Calculated properties

Crystal & Symmetry & Functional & Result & experiment \\
\hline
β-Sr2SiO4 & P21/c & r2SCAN meta-GGA & D_calc 4.54 g/cc; formation energy ΔEcp relative to the most competing phases -59 meV per atom; cohesive energy per atom 6.10 eV/atom & Sr2SiO4 (phase not stated): density 4.506 g/cm³ \\
Ca2BeH2F4 & I-42m, #121 & r²SCAN+rVV10 & D_calc 2.37 g/cc; formation energy ΔEcp relative to the most competing phases 170 meV per atom; cohesive energy per atom 4.56 eV/atom & - \\
Tl2GaTi(AsO4)3 & Cc, #9 & r2SCAN meta-GGA & D_calc 5.57 g/cc; formation energy ΔEcp relative to the most competing phases 85 meV per atom; cohesive energy per atom 4.47 eV/atom & - \\
Tb4FeCr3O12 & P-1, #2 & r²SCAN+rVV10 & D_calc 7.87 g/cc; formation energy ΔEcp relative to the most competing phases 3 meV per atom & - \\
TaW5O18(NO2) & Cmm2, #35 & r²SCAN+U & D_calc 6.47 g/cc; formation energy ΔEcp relative to the most competing phases 29 meV per atom & - \\
CsCdP & I41/acd, #142 & r²SCAN+rVV10 & D_calc 4.53 g/cc; formation energy ΔEcp relative to the most competing phases 47 meV per atom; cohesive energy per atom 2.33 eV/atom & - \\
CuPd3O4 & Pnnm, #58 & r²SCAN+U & D_calc 7.69 g/cc; formation energy ΔEcp relative to the most competing phases 3 meV per atom & - \\
Mg3CdSb8 & C222, #21 & r²SCAN+rVV10 & D_calc 5.20 g/cc; formation energy ΔEcp relative to the most competing phases 32 meV per atom; cohesive energy per atom 2.62 eV/atom & - \\
BaSn2(OH)6 & R-3, #148 & r2SCAN meta-GGA & D_calc 3.78 g/cc; formation energy ΔEcp relative to the most competing phases 91 meV per atom; cohesive energy per atom 4.03 eV/atom & - \\
Bi2MgTe4 & Fd-3m, #227 & r²SCAN+rVV10 & D_calc 6.26 g/cc; cohesive energy per atom 2.84 eV/atom & - \\
NaTlAl2(CN2)4 & P21212 & r2SCAN meta-GGA & D_calc 3.84 g/cc; formation energy ΔEcp relative to the most competing phases 69 meV per atom; cohesive energy per atom 5.39 eV/atom & - \\
Ba2SrFeMo2O9 & P4mm, #99 & r2SCAN meta-GGA & D_calc 6.38 g/cc; cohesive energy per atom 5.74 eV/atom; density of states at the Fermi energy 0.14 per eV per atom & - \\
Y2O2(O2) & C2/m, #12 & r²SCAN+rVV10 & D_calc 5.26 g/cc; formation energy ΔEcp relative to the most competing phases -16 meV per atom; cohesive energy per atom 6.64 eV/atom & - \\
BaCa2Ge3O9 & P-1, #2 & r2SCAN meta-GGA & D_calc 4.47 g/cc; formation energy ΔEcp relative to the most competing phases -9 meV per atom; cohesive energy per atom 5.40 eV/atom & - \\
Cd3Si2As2Te4 & I-42d, #122 & r²SCAN+rVV10 & D_calc 5.53 g/cc; formation energy ΔEcp relative to the most competing phases 62 meV per atom; cohesive energy per atom 2.97 eV/atom & - \\
Ti2NbCN2 & R-3m, #166 & r2SCAN meta-GGA & D_calc 6.29 g/cc; formation energy ΔEcp relative to the most competing phases 34 meV per atom; cohesive energy per atom 6.97 eV/atom; density of states at the Fermi energy 0.25 per eV per atom & - \\
Mg5Cu12Al12 & I-43m & r2SCAN meta-GGA & D_calc 4.86 g/cc; formation energy ΔEcp relative to the most competing phases 87 meV per atom; cohesive energy per atom 3.55 eV/atom; density of states at the Fermi energy 0.31 per eV per atom & - \\
Cr3(P2O7)2 & P-1 & r²SCAN+U & D_calc 3.54 g/cc; formation energy ΔEcp relative to the most competing phases 6 meV per atom & - \\
Zn19Ta14Te18S4 & P-4m2, #115 & r2SCAN meta-GGA & D_calc 7.24 g/cc; formation energy ΔEcp relative to the most competing phases 85 meV per atom; cohesive energy per atom 3.92 eV/atom; density of states at the Fermi energy 0.19 per eV per atom & - \\
Pb2In2S5 & C2/m, #12 & r2SCAN meta-GGA & D_calc 5.83 g/cc; formation energy ΔEcp relative to the most competing phases 36 meV per atom; cohesive energy per atom 3.49 eV/atom & - \\
GeC3Cl & P-3m1, #164 & r2SCAN meta-GGA & D_calc 2.60 g/cc; formation energy ΔEcp relative to the most competing phases 20 meV per atom; cohesive energy per atom 5.85 eV/atom; density of states at the Fermi energy 0.03 per eV per atom & - \\
MgIn6Te7 & R-3, #148 & r2SCAN meta-GGA & D_calc 6.40 g/cc; formation energy ΔEcp relative to the most competing phases 97 meV per atom; cohesive energy per atom 2.75 eV/atom; density of states at the Fermi energy 0.40 per eV per atom & - \\
TaAsP & C2/m & r2SCAN meta-GGA & D_calc 9.39 g/cc; cohesive energy per atom 5.35 eV/atom; density of states at the Fermi energy 0.076 per eV per atom & - \\
NbO2I & Ama2, #40 & r²SCAN+rVV10 & D_calc 4.96 g/cc; formation energy ΔEcp relative to the most competing phases 57 meV per atom; cohesive energy per atom 5.66 eV/atom & - \\
Cu2Ta4O11 & P21/c, #14 & r²SCAN+U & D_calc 8.18 g/cc; formation energy ΔEcp relative to the most competing phases 19 meV per atom & - \\
LuScPd4Ag4 & Amm2, #38 & GGA-PBEsol & D_calc 10.87 g/cc; formation energy ΔEcp relative to the most competing phases 7 meV per atom; density of states at the Fermi energy 0.18 per eV per atom & - \\
TiGeCl6 & R3, #146 & r²SCAN+rVV10 & D_calc 2.84 g/cc; formation energy ΔEcp relative to the most competing phases 50 meV per atom; cohesive energy per atom 3.60 eV/atom & - \\
LiCu3Bi8Te2 & R-3m, #166 & r²SCAN+rVV10 & D_calc 8.76 g/cc; formation energy ΔEcp relative to the most competing phases 85 meV per atom; cohesive energy per atom 2.91 eV/atom; density of states at the Fermi energy 0.073 per eV per atom & - \\
Cu2Zn2Ga & P3m1 & r2SCAN meta-GGA & D_calc 7.65 g/cc; formation energy ΔEcp relative to the most competing phases 12 meV per atom; cohesive energy per atom 2.82 eV/atom; density of states at the Fermi energy 0.23 per eV per atom & - \\
ZnBe5Te6 & P3m1, #156 & r2SCAN meta-GGA & D_calc 5.13 g/cc; formation energy ΔEcp relative to the most competing phases 18 meV per atom; cohesive energy per atom 3.31 eV/atom & - \\
Li2Ag4Te3 & P-3m1, #164 & r²SCAN+D4 & D_calc 6.34 g/cc; formation energy ΔEcp relative to the most competing phases 40 meV per atom & - \\
Mg(IO3)2 & Pa-3, #205 & r2SCAN meta-GGA & D_calc 4.04 g/cc; cohesive energy per atom 3.31 eV/atom & - \\